Within r²SCAN+rVV10, 2H-WSe2 (P63/mmc) with Ru on 4.17% of the W sites (6.7×10²⁰ cm⁻³) (bulk layered crystal, periodic array of neutral dopants, at the undoped r2SCAN+rVV10 lattice, site symmetry mm2) (remark: not checked against measurements; another form is close in energy, and other methods may prefer it) is found to have a mean nearest-neighbor distance of Ru of 2.497 Å, a shortest nearest-neighbor distance of Ru of 2.426 Å, a longest nearest-neighbor distance of Ru of 2.532 Å, a displacement of Ru from the lattice site of 0.30 Å, a mean nearest-neighbor distance of the replaced atom in the undoped host of 2.533 Å and a mean linear lattice strain if the cell were freed of 0.029 %.